{"compound": "WSe₂ 6-layer with stacking sequence AbA/BcB/AbA/CaC/AbA/BcB", "system": "atomic planes listed from the bottom, A/B/C for anions and a/b/c for cations", "method": "r2SCAN+rVV10", "remark": "not checked against measurements", "share of the valence band maximum on layer 6 from the bottom [%]": 2, "conduction band minimum relative to the vacuum above (at 0.56 of the way from Γ to K) [eV]": -3.881, "share of the conduction band minimum on layer 1 from the bottom [%]": 3, "share of the conduction band minimum on layer 2 from the bottom [%]": 9, "share of the conduction band minimum on layer 3 from the bottom [%]": 25, "share of the conduction band minimum on layer 4 from the bottom [%]": 38}
{"compound": "6-layer MoS₂ with stacking sequence AbA-BcB-AbA-BcB-CaC-AbA", "system": "atomic planes listed from the bottom, A/B/C for anions and a/b/c for cations", "method": "rev-vdW-DF2 with spin-orbit coupling", "remark": "not checked against measurements", "share of the valence band maximum on layer 6 from the bottom [%]": 16, "conduction band minimum relative to the vacuum above (at 0.56 of the way from Γ to K) [eV]": -4.754, "share of the conduction band minimum on layer 1 from the bottom [%]": 10, "share of the conduction band minimum on layer 2 from the bottom [%]": 22, "share of the conduction band minimum on layer 3 from the bottom [%]": 39, "share of the conduction band minimum on layer 4 from the bottom [%]": 21}